{"compound": "a-InGaZnO4 (cooling rate 3 K/ps)", "system": "O atom (bonded to 1 In, 1 Ga and 1 Zn; 3.36 Å from the defect) at an O vacancy (charge 0; the missing O was bonded to 2 In and 1 Ga; nearest metals Ga at 1.5 Å, In at 1.8 Å, In at 2.4 Å, Zn at 3.2 Å and Zn at 3.2 Å)", "method": "r²SCAN", "remark": "not checked against measurements; a learned potential made the glass; with the core hole its sign may differ", "initial-state O 1s binding-energy shift (relative to its element's mean in the defect-free film) [eV]": 0.06, "initial-state O 1s binding-energy shift (relative to the same atom without the defect) [eV]": -0.32}